Computed values

Formula & Case & Theory & Remark & ⁶⁷Zn NQCC (C_Q) [MHz] & Asymmetry parameter of the nuclear quadrupole interaction \\
\hline
InGaZnO4 in a low-density amorphous state at 5.24 g/cm³ & Zn atom (bonded to 4 O at 1.95 to 1.98 Å), non-defective cell, melt-quench realization 8 & DFT (r2SCAN) & such values missed their lab check; a learned potential made the glass & 16.6 & 0.74 \\